Computed values

Within DD-r²SCAN, an oxygen monovacancy (VO) in rhombohedral AlLaO3 (R-3c, no. 167) (in its lowest form at each charge) (remark: rough, as the host's stress is far from linear; the supercell may bias an open shell's anisotropy; not checked against measurements) is found to have a min eig(Pij), elastic dipole tensor, q = +1, EF − E_VBM = 0 (positive for expansion) of -3.3 eV, an intermediate principal value of the elastic dipole tensor (positive = expansive) for charge state +1, Fermi level at the VBM of 0.1 eV and a highest elastic dipole principal value for the defect with charge +1, Fermi level at the top of the valence band (expansion positive) of 0.4 eV.

conversion of adsorbed cyclic CCCHCHCH into adsorbed CCHCHCHC on TaSi2(10-12) with Si termination was studied in harmonic transition-state theory on RPBE//rev-vdW-DF2 (remark: the surface itself rearranges), where its log10 of the forward rate coefficient in s⁻¹ at 200 °C equals 3.4, its log10 of the forward rate coefficient in s⁻¹ at 300 °C equals 5.4 and its log10 of the forward rate coefficient in s⁻¹ at 400 °C equals 6.7.

the intermediate in the aqueous cleavage of the Ti-O bond of Ti(OH)3-OTi(OH)3 (a cluster model of TiO2) by HBr (3 further explicit waters, etchant at 1 mol/L, its parts already together, a path on which the metal first binds the new group; at this point: with the bond whole and a new group other than water on the metal) was studied in ωB97M-V/SMD//B3LYP-D4, where its Wiberg bond index of the Ti–O bond to the leaving group equals 0.43, its central Ti atomic charge (IAO) equals 1.31 e, its leaving-oxygen IAO charge equals -0.78 e and its Wiberg bond order of the new Ti–Br bond equals 0.58.

Al lattice-matched in-plane to an Au(100) substrate was studied in r²SCAN+rVV10 (remark: this method missed its lab check on wetting), where its formation energy per atom of monolayer 1 relative to the unstrained bulk metal (negative = wetting) equals -0.23 eV, its film growth energy per atom for monolayer 2, referenced to the relaxed bulk metal equals -0.18 eV, its film growth energy per atom for monolayer 3, referenced to the relaxed bulk metal equals 0.07 eV, its Δγ for the first monolayer, bulk-metal reference equals -0.43 J/m2, its mean adatom binding energy in the first ML, gas-phase atom reference (positive = bound) equals 3.96 eV and its E_buried − E_overlayer per film atom, for the first monolayer under the top substrate layer equals -0.73 eV.

Within PBEsol on r²SCAN+rVV10 geometries, the TiN/o-Hf0.5Zr0.5O2/TiN stack in short circuit ((001)-oriented Pca2_1 film, Ti-terminated (111) electrodes) (8 cation planes thick, ordered alloy, rock-salt TiN strained to fit the film, abrupt single-domain model, polarization counted from cubic fluorite, with 1 O removed for each outermost cation at its top interface) (remark: not checked against measurements; a band edge is near the Fermi level in r2SCAN+rVV10, so carriers may spill into the film) is found to have a polarisation-induced change in mean electron barrier Δφn (both interfaces, up state minus down state) of -0.23 eV.

Within HSE06//r²SCAN+rVV10, a single Ir adatom on Si(100)-(2×1), with one Cl on each dimer atom (remark: the same calculation in r2SCAN+rVV10 missed its lab check on barriers; the adatom is metastable, as it's lower once it enters or rearranges the surface; it may sink or react before it hops; it lies within the top layers, so is no ordinary adatom; the saddle lies beneath the surface) is found to have a surface migration energy by the hopping mechanism, easiest direction of 1.179 eV.

Within r²SCAN on HSE06 geometries, substitutional yttrium on the silicon site (YSi) in α-quartz SiO2 (P3_221, no. 154) (charge +1, spin 1, about C1 symmetry, nucleus: O with 1 Si at 1.67 Å and 1 Y at 2.38 Å, 2.84 Å from the atom with the most spin) (remark: a lower, rearranged state exists) is found to have an oxygen-17 quadrupole coupling constant (QCC) of -12.7 MHz and a site spin magnetisation (Voronoi-cell integration) of 0.777 electrons.

the gas-phase ligand-exchange reaction Rh(CH2CHCH2)3 + Al(CH3)2Cl → Rh(CH2CHCH2)2Cl + Al(CH2CHCH2)(CH3)2 was studied in transition-state theory with Eckart tunneling on ωB97M-V//ωB97X-D3(BJ) (remark: not checked against measurements; in ωB97M-V at 300 °C it's limited by the products' separation, so only an upper bound), where its common logarithm of the limiting high-pressure reaction probability per collision at 100 °C equals -14.9, its common logarithm of the limiting high-pressure reaction probability per collision at 200 °C equals -11.5, its common logarithm of the limiting high-pressure reaction probability per collision at 300 °C equals -9.3 and its common logarithm of the limiting high-pressure reaction probability per collision at 400 °C equals -8.4.

Within a mean-field microkinetic model on RPBE//rev-vdW-DF2 (worse than guessing on published processes), thermal atomic layer deposition of Rh on Rh(211) from Rh(CH2CHCH2)(CO)2 and H2O, with Rh(CH2CHCH2)(CO)2 dosed first (doses: 10 Pa for 2 s then 100 Pa for 10 s, with 5 s purges) (remark: this model missed its lab check; every site acts as a step edge in the model; the precursor already loosens a ligand as it lands; the model has no sink for the precursor's carbon, so any that stays limits growth; self-limited growth) is found to have a net Rh GPC at 300 °C of 24 atoms/nm² and a net Rh GPC at 400 °C of 10 atoms/nm².

A gallium–zinc defect pair (GaZn–ZnGa) in monoclinic ZnGaInO4 (P2/m, no. 10) (Ga and Zn ordered in rows, charge +1, spin 1/2, about C1 symmetry, nucleus: Zn with 4 O at 1.95 to 2.04 Å, 2.04 Å from the atom with the most spin) was studied in PBEsol on HSE06 geometries (remark: the isotropic part lacks core polarization), where its a_iso(⁶⁷Zn) equals -10.1 MHz and its Zn-67 anisotropic HFCC A_dip (A∥ = A_iso + 2A_dip) equals -1.62 MHz.

Interstitial oxygen (O_{i}) in fluorite CaF2 was studied in r²SCAN with HSE06 band edges (remark: a lower state may be missing; the carriers may be the host's own; a charge may not be stable), where its maximum stable charge state equals 2 e.

The reaction [C6H6N]* + WF6 → F* + [C6H6N]WF5 at a full inhibitor layer of aniline (bound by aniline + OH* → C6H6N* + H2O; 4.5 per nm²), less one molecule per cell, on amorphous Al2O3 with 7.2×10¹⁴ OH/cm² (1.11 nm² cell) was studied in r²SCAN+rVV10 (remark: not checked against measurements; one patch of a glass that a learned potential made; the slab has a lower form), where its E(separated products) − E(separated reactants) equals -0.11 eV.

the gas-phase dissociative electron attachment e⁻ + SiHBr3 → SiHBr2 + Br⁻ was studied in CCSD(T)//ωB97X-D3(BJ) (remark: not checked against measurements), where its thermochemical threshold at 0 K equals 0.60 eV.

the Si-Si cleavage reaction between F⁻(aq) and the Si(OH)3-SiH3 cluster model of silicon (3 further explicit waters, etchant at 1 mol/L, associative path) was studied in DLPNO-CCSD(T)/CBS//B3LYP-D4 plus ωB97M-V/SMD solvation (remark: this method missed its lab check; the change with temperature is unreliable), where its base-10 logarithm of the per-bond Eyring rate in s⁻¹ at 80 °C and an etchant concentration of 1 mol L⁻¹ equals 3.0.

Within rev-vdW-DF2, the surface reaction NbI(ads) → Nb(ads) + I(ads) on Si-terminated NbSi2(10-12) (remark: this method puts whole depositions too far uphill; the surface itself rearranges) is found to have a reaction energy with each species adsorbed separately of 0.63 eV.

Random substitution of rhodium by ruthenium in cubic AlRh (Pm-3m, no. 221) (2.8 per 100 lattice sites, or 6% of the Rh sites) was studied in DFT-PBEsol, where its typical Ru–Ru nearest-neighbor distance equals 4.36 Å, its typical nearest-neighbor distance from Ru to Rh equals 2.98 Å, its typical nearest-neighbor distance from Ru to Al equals 2.55 Å, its typical Rh–Rh nearest-neighbor distance equals 2.96 Å, its typical nearest-neighbor distance from Rh to Al equals 2.57 Å and its typical Al–Al nearest-neighbor distance equals 2.97 Å.

a vacuum-separated HfO2 (101) slab containing 5 cation planes and constructed from the tetragonal structure (space group P42/nmc) (indexed on a 3.6 × 3.6 × 5.2 Å cell, with 1 × (3 O replaced by 2 N) on each face per 45 Å² cell) was studied in one-shot HSE06 on r²SCAN+rVV10 orbitals and geometries (remark: not checked against measurements), where its energy of the parent bulk crystal relative to the bulk monoclinic (P21/c) phase equals 155.5 meV per cation.

The reaction Ru(tmm)(CO)3 → Ru(tmm)(CO)2* + CO* (Ru(tmm)(CO)3 = tricarbonyl(trimethylenemethane)ruthenium) at a full inhibitor layer of acetic acid (bound by AcOH → C2H3O2* + H*; 3.2 per nm²), less one molecule per cell, on bare C54-TiSi2(001) (1.57 nm² cell) was studied in rev-vdW-DF2//r²SCAN+rVV10 (remark: not checked against measurements; a spectator ligand has slipped on or left its metal; the slab has a lower form), where its adsorbed-product state energy with respect to the isolated reactants equals -0.22 eV.

Within DFT-HSE06, interstitial H near the interfaces of HfO2 over SiO2 on Si(110) (2.3 Å into the amorphous HfO2 from interface 3, the second interface of SiO2 with HfO2, bonded to 1 O at charge +1, bonded to 3 Hf at charge -1) (remark: one site in one model; its depth differs with its charge; this method missed its lab check) is found to have an effective electron correlation energy, U_eff, of the defect in charge state 0 of -3.56 eV.

Within rev-vdW-DF2//r²SCAN+rVV10, the reaction Al(hfac)* + F* + Hhfac(g) → Al(hfac)2* + HF(g) at a top Al atom (originally bonded to 4 F and 2 O) on AlOF (amorphous) (in a rebuilt form of the surface, 1.39 nm² cell) (remark: not checked against measurements; a state may be metastable; one site of one small amorphous model) is found to have an energy change on ligand uptake of 0.76 eV.

cyclo[C(CHCH)CHCHCHCH] adsorbed on Co(0001) was studied in rev-vdW-DF2 (remark: this method missed its lab check), where its energy of formation from CH4(g) and H2(g) equals 6.38 eV.

the gas-phase reaction Cu(dmap)2 → Cu(dmap) + dmap (dmap: 1-dimethylamino-2-propoxide) was studied in r²SCAN-D4//PBE0-D3(BJ) (remark: not checked against measurements), where its ΔHr(T = 298 K) equals 362.9 kJ/mol.

The reaction NMe2* → NMe* + CH3* (ligand's decomposition on a metal; following HNMe2 → NMe2* + H) on adsorbate-free Ir(111) (1.02 nm² cell) was studied in transition-state theory on RPBE//r²SCAN+rVV10, where its log10 k (k in s⁻¹) at 100 °C equals -7.0, its log10 k (k in s⁻¹) at 200 °C equals -2.7, its log10 k (k in s⁻¹) at 300 °C equals 0.1 and its log10 k (k in s⁻¹) at 400 °C equals 2.2.

the gas-phase dissociative ionization e⁻ + ZrMe(OMe) → Zr(OMe)⁺ + CH3 + 2 e⁻ was studied in r²SCAN-D4//ωB97X-D3(BJ) (remark: not checked against measurements; a ground state's spin is unsure), where its thermochemical threshold at 0 K equals 8.62 eV.

Within r²SCAN+rVV10, one He atom in Ga2O3 in the amorphous state (at one cell's bottleneck, in a ring of 4 Ga and 4 O atoms, centred 1.83 Å from the nearest atom of the undisturbed glass, closest contact He to O 2.00 Å, at the transition state) (remark: a learned potential made the glass) is found to have a Bader charge on He of -0.05 e, a largest shift in position of a host atom of 0.18 Å and a strain energy of the glass network of 0.18 eV.

Within r²SCAN+rVV10//rev-vdW-DF2, SiI4(ads) → SiI3(ads) + I(ads) on CoSi(100) with mixed Co/Si termination (remark: not checked against measurements; an adsorbate has partly split; the slab's lower magnetic state isn't used) is found to have a reaction energy with each species adsorbed separately of -0.23 eV.

Substitutional calcium on the indium site (CaIn) in bixbyite In2O3 (Ia-3, no. 206) (C2-symmetric In site, charge -1) was studied in DFT-r2SCAN, where its distance between Ca and its 2 nearest O neighbours equals 2.25 Å, its stretching force constant between calcium and each of its 2 nearest oxygen atoms equals 4.6 eV/Å², its distance from Ca to each of its 3rd to 4th closest O neighbors equals 2.33 Å, its spring constant for stretching between calcium and the 3rd to 4th closest oxygen atoms equals 2.9 eV/Å², its Ca–O distance (5th to 6th nearest O atoms) equals 2.36 Å and its Ca–O stretching force constant for the 5th to 6th nearest O atoms equals 2.4 eV/Å².

Within DLPNO-CCSD(T)/CBS//B3LYP-D4 plus ωB97M-V/SMD solvation, the aqueous reaction with reactants HF and SiH(OH)2(SiH3) and products SiHF(OH)2 and SiH4 (undissociated molecules at 1 mol/L in pure water, no explicit solvent) (remark: checked against only a few measurements; the continuum hydrates HF too weakly) is found to have a G(products) − G(reactants) at 25 °C of -164.0 kJ/mol.

Substitutional palladium on the silicon site (PdSi) in 4H-SiC (P6_3mc, no. 186) (on the hexagonal site of Si, net spin 1 μB at charge +1 and 2 μB at charge 0) was studied in DD-r²SCAN + one-dimensional multiphonon theory with HSE06 coupling (remark: from an extrapolated curve; other routes probably dominate; such values missed their lab check badly, and real capture can be far faster), where its hole capture cross section by direct multiphonon emission at room temperature for the defect in charge state 0 equals 2.7e-18 cm².

Within r²SCAN+rVV10, monoclinic Hf0.5Zr0.5O2, space group P21/c, doped with magnesium (6.25% of cation sites) and containing 3.12% compensating oxygen vacancies (stress-free, one quasi-random Hf15Zr15Mg2O62 cell) is found to have a monoclinic angle of 99.2 ° and an average volume per cation of 34.54 Å^3.

Within r²SCAN+rVV10, Pd6/Ru(0001) (unreacted with the surface) (remark: this method missed its lab check; a larger cell may hold a lower, longer shape) is found to have an energy of the heaped or upright form less the flat-lying form of 1.59 eV.

An In atom (bonded to 5 O and 1 H; to 6 O without the defect; 2.23 Å from the defect) at an O vacancy holding one H (charge -1; as H on metal; the missing O was bonded to 3 In and 1 Zn; nearest metals In at 2.2 Å, In at 2.2 Å, Zn at 2.3 Å, In at 2.3 Å and Ga at 3.2 Å) in amorphous In-Ga-Zn oxide (In:Ga:Zn = 4:2:3) was studied in DFT-r2SCAN (remark: not checked against measurements; a learned potential made the glass; it may ionize in a larger cell; metals trap two of the electrons, and in HSE06 such forms are almost never as stable as charge +1; without the cell's charged background, about 0.2 eV higher per unit of positive charge; with the core hole its sign may differ), where its In 1s binding energy shift in the initial-state approximation, relative to the In mean in the pristine film equals 0.04 eV and its initial-state ΔBE(In 1s) vs. the same atom without the defect equals 0.36 eV.